DFT results

Task: estimate the DD-r2SCAN result for Ni incorporated on the In sublattice (Ni_In) in c-In2O3 (energetically preferred configuration in each charge state) (remark: the supercell may bias an open shell's anisotropy; not checked against measurements).
Answer: minimum dE_f/dε over defect orientations for biaxial tensile strain in the (001) plane, charge state 0 74 meV/%, (dE_f/dε_∥)_max over orientations, (001) biaxial strain, tension positive, q = 0 124 meV/%, dE_f/dε for uniaxial stress ∥ [110] (ε > 0 in tension, q = 0, min. over orientations) 5 meV/% and maximum ∂E_form/∂ε over orientations, uniaxial tension along [110] with lateral relaxation, charge state 0 79 meV/%

Q: What does PBE0-D3(BJ) give for the gas-phase reaction GeEt4 + HF → GeEt3F + C2H6?
A: The magnitude of the imaginary frequency at the transition state is 781 cm⁻¹, the internuclear distance of the partially broken F-H bond in the activated complex is 1.293 Å, the internuclear distance of the partially broken Ge-C bond in the activated complex is 2.370 Å, the C-H distance of the forming bond at the TS is 1.266 Å and the Ge-F distance of the forming bond at the TS is 2.251 Å.

Q: What does RPBE//r2SCAN+rVV10 give for the reaction C2H5S* → C2H5* + S* at a full inhibitor layer of ethanethiol (bound by EtSH → C2H5S* + ½ H2; 6.1 per nm²) on bare W(110) (1.48 nm² cell) (remark: r2SCAN+rVV10 missed its lab check on layers' densities and losses; other bonds change too; the products may lie far above their lowest places)?
A: The reaction energy with products adsorbed is 0.14 eV.

Q: What does rev-vdW-DF2 give for cyclo[C(CHC)CHCHCHCH] adsorbed on Ru(10-11)?
A: The net Bader charge of the adsorbate is -0.89 e, the work function change upon adsorption at one adsorbate per 0.93 nm² is -0.88 eV and the highest harmonic vibrational frequency of the adsorbate is 3124 cm⁻¹.

Q: What does scalar-relativistic r2SCAN give for the isolated neutral Ru–Lu diatomic system (minimum-energy electronic state among those found)?
A: The energy separation of the two lowest-lying electronic configurations found at an internuclear distance of 0.8 Å is 0.76 eV, the energy separation of the two lowest-lying electronic configurations found at an internuclear distance of 0.9 Å is 0.99 eV, the energy separation of the two lowest-lying electronic configurations found at an internuclear distance of 1.8 Å is 0.37 eV and the energy separation of the two lowest-lying electronic configurations found at an internuclear distance of 2 Å is 0.83 eV.

Q: What does PBE0-D3(BJ)//ωB97X-D3(BJ) give for the gas-phase ion-pair formation e⁻ + SiMe3I → SiMe3⁺ + I⁻ + e⁻ (remark: not checked against measurements)?
A: The thermodynamic threshold (T = 0 K) is 6.76 eV.

Task: estimate the r2SCAN+rVV10 result for a Pbcn ZrO2 (111) slab in vacuum (5 cation layers) (indexed with a = 5.0 Å, b = 5.6 Å, c = 5.2 Å, slab cell relaxed in plane, per-area values normalized to the as-cut area, no adsorbates) (remark: not checked against measurements; the Pbcn crystal isn't quite a minimum; the film left that phase as it relaxed, and what it became depends on the search).
Answer: mean cation–O bond length for 3-coordinate O at the surface 2.14 Å, average Bader charge on surface O atoms bonded to 3 cations -1.32 e, mean cation–O bond length for 4-coordinate O at the surface 2.18 Å and average Bader charge on surface O atoms bonded to 4 cations -1.36 e

Task: estimate the RPBE on rescaled r2SCAN geometries result for O bound to the Al vacancy in Al2Cu [I4/mcm] (O adjacent to 3 Al, relative to the vacancy-free host and O2 gas, pure Al as reservoir for the removed Al) (remark: not checked against measurements).
Answer: E_sol (no ZPE) -2.33 eV and solution energy including r2SCAN zero-point energy -2.29 eV

Q: What does r2SCAN give for interstitial Ti in diamond cubic Si [Fd-3m] (net spin 2 μB at charge +2 and 3 μB at charge +1) (remark: one charge would lose its carrier to a band; this level is far from its measurements; such values missed their lab check)?
A: The ΔE_rel at q = +2, initial geometry q = +1 is 0.05 eV, the Huang–Rhys factor in charge state +2, starting from the geometry of charge state +1 is 2.0, the effective phonon frequency ħΩ for charge state +2 in the +2/+1 configuration coordinate diagram is 26 meV, the ΔE_rel at q = +1, initial geometry q = +2 is 0.05 eV, the Huang–Rhys factor in charge state +1, starting from the geometry of charge state +2 is 2.0 and the effective phonon frequency ħΩ for charge state +1 in the +2/+1 configuration coordinate diagram is 27 meV.

Task: estimate the r2SCAN+rVV10 result for monoclinic (P21/c) ZrO2 with La on 6.25% of the cation sites and compensating vacancies on 1.56% of the O sites, with the dopants filling adjacent cation planes in turn, normal to the polar phase's c axis (stress-free, Zr30La2O63 cell).
Answer: average Bader charge per La atom 2.09 e, average Bader charge per Zr atom 2.68 e and average Bader charge per O atom -1.34 e

Q: What does ωB97M-V//ωB97X-D3(BJ) give for the gas-phase dissociation Hf(MeCp)(NMe2)⁺ (rearranged) → Hf(NMe2)⁺ + MeCp (remark: not checked against measurements)?
A: The energy of dissociation at 0 K is 4.57 eV.

Q: What does r2SCAN on HSE06 geometries give for the Zn–Zn complex (Zn_Ga–Zn_Ga) in GaInO4Zn [P2/m] (Ga and Zn ordered in rows, charge -1, spin 1/2, about Cs symmetry, nucleus: O with 1 Zn at 1.98 Å and 3 In at 2.17 Å, 2.87 Å from the atom with the most spin) (remark: in a test radical the isotropic part was over 25% off the all-electron value)?
A: The ¹⁷O hyperfine coupling (A_xx + A_yy + A_zz)/3 is -8.58 MHz and the anisotropic part b of the ¹⁷O hyperfine interaction (A∥ = a_iso + 2b) is -8.44 MHz.

Task: estimate the harmonic transition-state theory on optB88-vdW//rev-vdW-DF2 result for the reaction CO2* → CO* + O* on Mo(110) precovered with 7.1 CO per nm² (1.12 nm² cell) (remark: the same calculation in rev-vdW-DF2 missed its lab check on clean surfaces' barriers; no saddle, as the path falls straight to the products).
Answer: lg(k_fwd/s⁻¹) at 200 °C 13.0, lg(k_fwd/s⁻¹) at 300 °C 13.1, lg(k_fwd/s⁻¹) at 400 °C 13.1 and log10 of the reverse rate constant in s⁻¹ at 300 °C, per site at unit coverages -1.7

Task: estimate the PBEsol (partly with r2SCAN force constants) + T-matrix and Boltzmann transport result for Te incorporated on the C sublattice (Te_C) in 4H-CSi [P6_3mc] (4H, C(k) site, q = +2, defect concentration 1×10²⁰ cm⁻³, free-carrier scattering neglected) (remark: the same calculation in r2SCAN missed its lab check on dopants that give free carriers; from a small supercell, whose images affect the defect strongly).
Answer: average phonon-defect scattering rate at 2 THz due to the mass difference only 1.9 ns⁻¹, average phonon-defect scattering rate at 3 THz due to the mass difference only 18 ns⁻¹, average phonon-defect scattering rate at 4 THz due to the mass difference only 170 ns⁻¹, average phonon-defect scattering rate at 6 THz due to the mass difference only 200 ns⁻¹, average phonon-defect scattering rate at 8 THz due to the mass difference only 67 ns⁻¹ and average phonon-defect scattering rate at 12 THz due to the mass difference only 81 ns⁻¹

Task: estimate the harmonic transition-state theory on rev-vdW-DF2 result for CH2CN* → CHCN* + H* on the Si-terminated NiSi2(111) surface (remark: this method missed its lab check on barriers).
Answer: lg(k_fwd/s⁻¹) at 200 °C 1.4, lg(k_fwd/s⁻¹) at 300 °C 3.4, lg(k_fwd/s⁻¹) at 400 °C 4.8 and log10 of the reverse rate constant in s⁻¹ at 300 °C, per site at unit coverages 5.5

Task: estimate the r2SCAN+rVV10 result for Gd/Ta co-doped orthorhombic Pbcn HfO2 with 6.25% Gd and 6.25% Ta on the cation sites (zero stress, one Hf28Gd2Ta2O64 special quasirandom structure (SQS)).
Answer: average Bader charge per Gd atom 2.23 e, average Bader charge per Hf atom 2.74 e, average Bader charge per Ta atom 3.05 e and average Bader charge per O atom -1.36 e

Q: What does PBEsol give for antipolar orthorhombic (Pbca) HfO2 doped with 6.25 cat.% In, charge-compensated by oxygen vacancies on 1.56% of the O sites (zero stress, one Hf30In2O63 special quasirandom structure (SQS)) (remark: not checked against measurements)?
A: The theoretical bandgap (counting any defect levels) is 3.68 eV.

Task: estimate the PBEsol result for wurtzite-structure AlN with 16.7% of its cation sites occupied by In (cell relaxed to zero stress, single Al40In8N48 SQS, lowest-energy polarization inversion path found with no imposed uniformity, 48 f.u.) (remark: not checked against measurements).
Answer: transition-state energy for polarization switching, relative to the initial polar state 90.7 meV per formula unit

Task: estimate the r2SCAN+rVV10 result for monoclinic ZrO2 (P21/c) alloyed with Ga and Nb at 12.5% and 12.5% of the metal sites, respectively (zero stress, one Zr24Ga4Nb4O64 special quasirandom structure (SQS)) (remark: not checked against measurements).
Answer: mean optical dielectric constant 4.99

Q: What does r2SCAN on HSE06 geometries give for the H–C complex (H_i–C_O) in monoclinic Ga2O3 (charge 0, spin 1/2, on the O site with 3 Ga at a mean 1.91 Å, about Cs symmetry, nucleus: Ga with 5 O at 1.94 to 2.08 Å and 1 C at 2.09 Å, 2.09 Å from the atom with the most spin, mean of 2 alike) (remark: this charge is never the stable one; the isotropic part lacks core polarization; in a test radical the isotropic part was over 25% off the all-electron value)?
A: The A_iso(⁶⁹Ga) is 156 MHz and the anisotropic part (A∥ − a_iso)/2 of the ⁶⁹Ga hyperfine interaction is 24.8 MHz.

Q: What does HSE06 give for a-Ga-Zn-O (Ga:Zn = 1:2) containing an H_i defect (sample-averaged value) (remark: a learned potential made the glass; the activation energy is too high, to judge by measurements)?
A: The macroscopic migration barrier, highest saddle on the easiest long-range path minus deepest-site energy, q = +1 is 1.44 eV.

Q: What does HSE06 ΔSCF on r2SCAN+rVV10 geometries give for a Hf atom (bonded to 4 Cl, and to O of the surface) of intact adsorbed HfCl4 on β-Si3N4(0001) surface with 6.0 OH and 6.0 NH groups per nm² (surface coverage 0.67 nm⁻²) (remark: its lab check passed, but had no case like this; the surface is metastable, as it has a lower form; its calibration, in a metal, may not carry over; a bond of the surface opens; less sure for a transition metal in a compound)?
A: The Hf 4f7/2 BE (vs. E_vac of the adsorbate-free surface, one-point calibration to experiment) is 22.88 eV.

Q: What does LAK with a full core hole on r2SCAN geometries give for the O atom (of those within 4 Å) whose 1s level changes most at an O vacancy (charge 0) in amorphous InGaZnO_x (In/Ga/Zn molar ratio 1/2/1) (remark: such values missed their lab check; a learned potential made the glass; some sites include a lasting rearrangement of the glass)?
A: The centroid of the O K-edge X-ray absorption spectrum between 528 and 548 eV, broadened by 1 eV, aligned to the experimental peak of ZnO and averaged over 16 sites is 538.59 eV, the center of gravity of the O K-edge absorption spectrum between 528 and 548 eV (broadened by 1 eV, calibrated against the measured peak of ZnO, lowest of 16 sites) is 537.98 eV, the O K-edge NEXAFS centroid position over 528–548 eV, highest among 16 sites, after broadening by 1 eV and aligning to the peak measured for ZnO is 538.99 eV, the 1σ scatter in the centre of gravity of the oxygen K-edge absorption among 16 sites is 0.26 eV, the O K-edge XAS centroid (528–548 eV, 1 eV broadening, calibrated to the measured ZnO peak), averaged over the 4 sites bonded to 2 Ga and 1 Zn is 538.79 eV and the 4-site mean of the normalised first moment M_1/M_0 of the O K-edge XAS for absorbers bonded to 1 In, 1 Ga and 1 Zn (528–548 eV integration window, 1 eV broadening, calibrated against the measured ZnO peak) is 538.56 eV.

Task: estimate the r2SCAN+rVV10 result for paired tungsten and selenium vacancies on adjacent sites in freestanding monolayer 2H-WSe2 (remark: such values missed their lab check).
Answer: transition level ε(-/2-) measured from the VBM 1.84 eV, transition level ε(-/2-) measured down from the CBM -0.14 eV and position of the -1/-2 defect transition level relative to E_vac -3.50 eV

Q: What does rev-vdW-DF2 give for Rh2Zn11 [I-43m] (remark: not checked against measurements)?
A: The harmonic formation enthalpy at 298 K is -0.237 eV per atom.

Q: What does dielectric-dependent range-separated hybrid r2SCAN give for an adatom of Te on free-standing monolayer 2H-WTe2 (remark: the defect holds the carrier little better than the perfect sheet does; a charge is only barely stable; such values missed their lab check)?
A: The acceptor ionization energy (0/-) is 1.81 eV, the transition level ε(0/-) measured down from the CBM is 0.09 eV and the position of the 0/-1 defect transition level relative to E_vac is -3.39 eV.

Task: estimate the ωB97M-V/SMD//B3LYP-D4 result for the aqueous cleavage of the Si-O bond of Si(OH)3-OGa(OH)2(H2O) (a cluster model of a silicate of Ga) by water (3 further explicit waters, in pure water, associative path) (remark: this method missed its lab check; includes the metal's uptake of water; the metal may hold too few waters; forms with a further bridge, which can be much lower, were left out).
Answer: reactant complex (RC) electronic energy relative to infinitely separated reactants -78.8 kJ mol⁻¹, electronic energy ΔE of the first TS (formation of the silicon-oxygen bond) with the isolated reactants as zero -14.9 kJ mol⁻¹, electronic energy of intermediate 1 (adduct) referenced to the infinitely separated reactants -18.0 kJ mol⁻¹, ΔE(TS2, H transfer) relative to separated reactants 5.6 kJ mol⁻¹, E_el(INT2, adduct) − E_el(separated reactants) -30.8 kJ mol⁻¹ and TS3 electronic energy (Si-O bond breaks, vs. free reactants) -11.6 kJ mol⁻¹

Q: What does B2GP-PLYP-D3(BJ)//ωB97X-D3(BJ) give for the gas-phase dissociative ionization e⁻ + c-C3F6O → C2F3O⁺ (SMILES F[C]1OC1(F)F) (rearranged) + CF3 + 2 e⁻ (parent molecule: hexafluoropropylene oxide) (remark: this method's mean absolute error is over its lab check's limit)?
A: The thermodynamic threshold (T = 0 K) is 11.90 eV.

Q: What does r2SCAN+rVV10 give for tin-alloyed rutile TiO2 containing 5 Sn in place of Ti per 8 formula units (Imm2, one SQS realization at zero stress, a ≤ b in the ideal rutile setting) (remark: not checked against measurements; the cell is polar, so this may be a frozen ferroelectric's response; undoped rutile TiO2 comes out much too soft; includes local shifts around the defects)?
A: The ionic polarization calculated from formal charges is 5.9 μC/cm2.

Task: estimate the HSE06-D3(BJ)//r2SCAN+rVV10 result for the reaction [CHO2]* + Mo(CO)6 → [CHO2]Mo(CO)5* + CO at a full inhibitor layer of HCOOH (bound by HCOOH + OH* → CHO2* + H2O; 4.5 per nm²), less one molecule per cell, on a-Al2O3 slab with 7.2 surface OH per nm² (slab cell with a surface area of 1.11 nm²) (remark: not checked against measurements; one patch of a glass that a learned potential made; the slab has a lower form).
Answer: reaction energy before product desorption, relative to the separated reactants 0.09 eV and ΔE, separated reactants → separated products 0.11 eV

Q: What does r2SCAN + Kubo-Greenwood on PBEsol geometries give for randomly distributed Si_W substitutional defects in CW [P-6m2] (2.9 defects per 100 lattice sites, i.e. 6% of the W sublattice, static lattice, directionally averaged) (remark: not checked against measurements)?
A: The ρ_res is 244 uOhm cm and the ratio of residual resistivity ρ_0 to defect content is 83 μΩ cm per % of sites.

Task: estimate the r2SCAN on r2SCAN+rVV10 geometries result for a Cl atom (bonded to Hf of the surface) of reacted SOCl2 (split into ClOS (on Hf and O) and Cl (on Hf)) on monoclinic HfO2(-111) hydroxylated to 2.3 bridged and 2.3 terminal OH groups/nm² (surface coverage 0.76 nm⁻²) (remark: other products may be lower).
Answer: Cl Bader charge (ground state) -0.71 e, final-state Bader charge of Cl, including the core-hole charge 0.05 e and screening electrons gained by the adsorbate with the core hole (Bader count, which overstates charge transfer) 0.21